[HSE06+SOC] CaLaNO in P4/mmm, hole carriers: maximum power factor per unit relaxation time (PF/τ) for Seebeck magnitudes ≥ 100 μV/K at room temperature = 5.0 ×10¹⁰ W/(m K² s), maximum power factor per unit relaxation time (PF/τ) for Seebeck magnitudes ≥ 100 μV/K at 600 K = 23 ×10¹⁰ W/(m K² s)
[r²SCAN] Na2GeS3 in P21/c: average second-order on-site IFC of Na atoms = 28 N/m, average second-order on-site IFC of Ge atoms = 270 N/m, average second-order on-site IFC of S atoms = 125 N/m
[r2SCAN+SOC] BBaBiS₄ in C2/m, hole carriers: thermoelectric power at 600 K and a carrier density of 1e+18 cm⁻³ = 639 uV/K, thermoelectric power at 600 K and a carrier density of 1e+19 cm⁻³ = 441 uV/K, thermoelectric power at 600 K and a carrier density of 1e+20 cm⁻³ = 249 uV/K, thermoelectric power at 600 K and a carrier density of 1e+21 cm⁻³ = 91 uV/K
[HSE06+SOC] O₆Sn₂Ti in P4₂/mnm, hole carriers: thermoelectric power at 900 K and a carrier density of 1e+18 cm⁻³ = 695 uV/K, thermoelectric power at 900 K and a carrier density of 1e+19 cm⁻³ = 497 uV/K, thermoelectric power at 900 K and a carrier density of 1e+20 cm⁻³ = 302 uV/K, thermoelectric power at 900 K and a carrier density of 1e+21 cm⁻³ = 130 uV/K
[r2SCAN+U and HSE06] Mg3Cr2O8 in C2221: maximum polar LO phonon wavenumber = 953 cm⁻¹
[r2SCAN+SOC] Cs2CO3 in Pnma, holes (remark: The holes are so heavy that they may hop rather than move in bands, which the calculation assumes): thermoelectric power at 900 K and a carrier density of 1e+18 cm⁻³ = 814 uV/K, thermoelectric power at 900 K and a carrier density of 1e+19 cm⁻³ = 616 uV/K, thermoelectric power at 900 K and a carrier density of 1e+20 cm⁻³ = 417 uV/K, thermoelectric power at 900 K and a carrier density of 1e+21 cm⁻³ = 214 uV/K
[r2SCAN+SOC] Ag₂F₆Si in C2/m, hole carriers (remark: The holes are so heavy that they may hop rather than move in bands, which the calculation assumes): thermoelectric power at 900 K and a carrier density of 1e+18 cm⁻³ = 948 uV/K, thermoelectric power at 900 K and a carrier density of 1e+19 cm⁻³ = 750 uV/K, thermoelectric power at 900 K and a carrier density of 1e+20 cm⁻³ = 552 uV/K, thermoelectric power at 900 K and a carrier density of 1e+21 cm⁻³ = 353 uV/K
[r2SCAN+rVV10] 2H-MoS₂, calculated at 300 K: Λ_median of heat-carrying phonons = 160 nm, median group velocity of heat-carrying phonons = 3.8 km/s, median lifetime of the phonons responsible for heat conduction = 30 ps
[r²SCAN] Sm3AuO6 in P-1: minimum Au–O interatomic distance = 2.00 Å, minimum Sm–O interatomic distance = 2.27 Å
[r2SCAN+rVV10] AgTe₃ in Im3̄m: heat of formation = -0.02 eV atom⁻¹
[r²SCAN] hexagonal GeMn₃ in P6₃/mmc (remark: In frozen waves, with the same functional and other k-points, the mode nearest to the one at 105 cm⁻¹ lies at 118, so that frequency is doubtful; In frozen waves, with the same functional and other k-points, the mode nearest to the one at 132 cm⁻¹ lies at 144, so that frequency is doubtful): percent change in lattice parameter a per 1% change in volume = 0.35, relative change in cell parameter c (%) for a relative volume change of 1% = 0.30
[r²SCAN] SrAlGeF in P4/nmm: one-dimensional rms displacement of Sr atoms at 0 K = 0.043 Å, one-dimensional rms displacement of Al atoms at 0 K = 0.053 Å, one-dimensional rms displacement of Ge atoms at 0 K = 0.043 Å, one-dimensional rms displacement of F atoms at 0 K = 0.063 Å